| Formula | Space group | Case | Functional | Remark | Result |
|---|---|---|---|---|---|
| InAl5N3P3 | P3m1, trigonal | C on the N site (site 1 of 3), 1 in 12 | r2SCAN meta-GGA | doubtful | substitution energy 1.56 eV |
| Fe5Ga | Cmmm | - | r2SCAN+SOC | - | net moment 2.17 μB per atom |